First-principles data

monoclinic La₂Co₅IrRh₄ intermetallic (space group No. 12)
functional: PBEsol
average nearest-neighbor distance around Ir (CN = 8): 2.596 angstrom
average nearest-neighbor distance around Co (CN = 8): 2.528 angstrom

monoclinic Sc₃IrRhCu intermetallic (space group No. 12)
functional: r²SCAN
average nearest-neighbor distance around Ir (CN = 8): 2.790 angstrom
average nearest-neighbor distance around Rh (CN = 8): 2.790 angstrom

monoclinic Al₈CuIrNi₄Pt₂ (space group No. 12)
functional: r²SCAN
average nearest-neighbor distance around Ir (CN = 8): 2.550 angstrom
average nearest-neighbor distance around Cu (CN = 8): 2.533 angstrom

La8IrRuZn6 (space group Cmmm)
functional: r²SCAN
average nearest-neighbor distance around Ir (CN = 8): 3.155 angstrom